DFT results

LDA predicts that the (010) facet of RbAgHgSe₂ (space group C2/m) (6.6 Å thick layer) has a computed E_gap of 1.10 eV.
HSE06 gives chalcopyrite ZnGeP₂ a computed E_gap of 1.93 eV. When it is measured, the band gap is 2.2 eV (chalcopyrite, 0 K, direct).